Calculated properties

r2SCAN predicts that a (100)-oriented surface of YCuAs2 (P4/nmm, No. 129) (top layer YCuAs2, then YCuAs2) has a γ_surf of 1.20 J/m2.

r²SCAN+rVV10 predicts that a (0001)-oriented surface of PtS2 (R-3m, No. 166) (top layer S, then Pt) has a γ_surf of 0.10 J/m2.

r2SCAN predicts that a (111)-oriented surface of YPd3S4 (Pm-3n, No. 223) (top layer half a plane of Y, then Pd3S4) has a γ_surf of 0.84 J/m2.

r2SCAN gives a (100)-oriented surface of LaScF6 (Fm-3m, No. 225) (top layer F, then LaScF4) a γ_surf of 0.53 J/m2.

r2SCAN predicts that the (0001) surface of Mg3N2 (R-3c) (ending in N over 3 Mg) has a γ_surf of 1.74 J/m2.

r²SCAN+U gives the (310) surface of MgFe2O4 (Fd-3m) (ending in half a plane of FeO2 over O) a γ_surf of 1.49 J/m2.

r2SCAN gives a (100)-oriented surface of MnFeB2 (P21/m, No. 11) (top layer MnB, then FeB) a γ_surf of 2.80 J/m2.

r²SCAN+rVV10 gives the (0001) surface of Sb2S (P-3m1) (ending in Sb over Sb and S) a γ_surf of 0.24 J/m2.